orthorhombic Y2Mn2CoCuGe4 (C222)
functional: HISS
net magnetic moment μ: 0.99 μ_B/atom

CdN6 (C2), -1.2% uniaxial strain along [100]
functional: LDA
V/N: 12.5 Å³ per atom